* Ag2GeS3 in Cmc21, #36: DFT-LDA hole effective mass (harmonic mean over directions) 0.884 m₀
* TiV2Ga3 in Cmmm, #65: r2SCAN meta-GGA ΔEf -0.36 eV/atom